DFT results

Q: What does DFT-HSE06 give for monoclinic strontium gallium arsenide Sr₃Ga₂As₄ (C2/c, #15)?
A: The average distance from Ga to its 4 nearest neighbors is 2.509 Å.